Q: What does HSE06+BSE give for YLuTa2O8 in C2 (remark: doubtful)?
A: The binding energy Eb of the lowest-energy direct exciton is 0.841 eV, the energy of the first bright exciton is 5.345 eV and the real part of the complex refractive index at 589 nm with excitonic effects is 2.170.

In the lab, SnS2 (CdI2 type, P-3m1) at ambient pressure shows a = 3.63 Å. In the lab, SnS2 (hexagonal, P-3m1) at ambient pressure shows a density of 4.5 g/cm³.
Q: What does r2SCAN+D3(BJ) give for 2H-SnS2 in P-3m1 (at 3 GPa)?
A: The a is 3.622 angstrom, the length of lattice vector c is 5.609 angstrom, the volumetric mass density is 4.763 g/cm³, the avg. NN distance rNN is 2.551 angstrom, the minimum first-shell coordination distance d_min of Sn is 2.551 angstrom and the d_max from Sn to its first coordination shell is 2.551 angstrom.

Task: estimate the LDA result for TaSiC2 in R3m.
Answer: near-Fermi-level density of states (DOS, window half-width ≈ 0.2 eV) 0.386 states/eV per atom and mean magnitude of the group velocity on the Fermi surface 3.730 10⁵ m/s

Task: estimate the r2SCAN result for Au2ZnCl4 in I-4.
Answer: volumetric mass density 5.761 g/cm³, avg. NN distance rNN 2.364 angstrom, a 5.698 angstrom, length of lattice vector c 10.68 angstrom and mean separation ⟨d⟩ between gold and its 4 closest neighbors 2.587 angstrom

Q: What does MS1 give for TaMoSi2 in Pmm2?
A: The ΔEf is -0.12 eV atom⁻¹.

Q: What does vdW-DF2 give for HfVN2 in P-6 (at the lattice parameters of NbVN2)?
A: The near-Fermi-level density of states (DOS, window half-width ≈ 0.4 eV) is 0.675 states/eV per atom.

Q: What does SevenNet-0 (machine-learned potential) give for BaNi2Sn2O7 in I4/mmm (remark: not the ground state)?
A: The B0 is 152 GPa.

Q: What does r2SCAN give for ordered Mg2Ta0.5Nb0.5N3 in Cm (pressurized to 5 GPa)?
A: The average volume per atom is 11.9 Å3/atom.

Task: estimate the PBEsol result for Ta2W4Mo in R-3m (+1.6% uniaxial deformation along [0001]).
Answer: average volume per atom 16.2 Å3/atom

Task: estimate the PET-OMat-S (machine-learned potential) result for LaMnAsO6 in P312.
Answer: C44 49.63 GPa, Hill-averaged Poisson ratio 0.331, longitudinal acoustic velocity (polycrystalline average) 6.400 km s⁻¹, shear sound speed (polycrystalline) 3.216 km s⁻¹ and Debye temperature ΘD from the average sound velocity 460.9 K

Q: What does r2SCAN give for MgTiPtIr in F-43m?
A: The ΔEf is -0.84 eV atom⁻¹.

Q: What does BEEF-vdW give for LiO8 in P-1?
A: The average volume per atom is 11.9 Å3/atom.